Calculated properties

amorphous In-Zn oxide (In:Zn = 1:1), In atom (bonded to 6 O; 3.02 Å from the defect) at interstitial H (charge -1; as H on metal; nearest metals In at 1.8 Å, In at 2.0 Å, In at 2.9 Å, In at 2.9 Å and In at 3.0 Å) by HSE06 on r²SCAN geometries (remark: such values missed their lab check, which had only other elements; a learned potential made the glass; usually not the lowest form at this charge) → C_Q(¹¹⁵In) -209 MHz
gaseous GaH, name: gallium monohydride by r²SCAN-D4//ωB97X-D3(BJ) (remark: this method's mean absolute error is over its lab check's limit) → vertical ionisation energy (VIE) 8.35 eV
hydroxylated α-Al₂O₃(0001) slab bearing 15.3 bridging OH per square nanometer of surface, band of the O-H stretch of hydrogen-bonded OH bonded to two Al (the lower in wavenumber of 2 such; one mode per cell) at the reacting site after the step O-H* + MoCl5 → O-MoCl4* + HCl, 1.4 nm² cell by r²SCAN+rVV10 (remark: the product may have lower forms) → avg. bond length (stretching bonds) 0.973 Å, longitudinal interatomic force constant (Cartesian IFC) of the bond 43.5 eV/Å², length of the H···O hydrogen bond 2.03 Å
clean molybdenum (110) surface, reaction toluidine → C7H8N* + H* (by N-H scission; toluidine = p-toluidine), 1.12 nm² cell, gas at 10 Pa by transition-state theory on rev-vdW-DF2//r²SCAN+rVV10 (remark: this method missed its lab check on sticking probabilities; with estimated vibrations) → log10 k_fwd (k_fwd in s⁻¹, adsorbed reactant) at 250 °C 5.4